Calculated properties

MACE-MPA-0 (machine-learned potential) run on BaSrCeSnO6 (Pmmm) finished: volume = 16 Å³ per atom